DFT results

- NH2/NH-terminated amorphous Si3N4 (4.3 NH2/nm², 4.3 NH/nm²), reaction N-H* + MoCl5 → N-MoCl4* + HCl at a full inhibitor layer of methanesulfonic acid (bound by MeSO3H + NH2* → CH3SO3* + NH3; 3.4 per nm²), less one molecule per cell,, 1.16 nm² supercell: r2SCAN+rVV10 (remark: one patch of a glass that a learned potential made; the slab has a lower form) reacting Mo-N distance at the transition state 1.84 Å, reacting N-H distance at the transition state 1.45 Å, reacting Mo-Cl distance at the transition state 3.39 Å, reacting H-Cl distance at the transition state 1.46 Å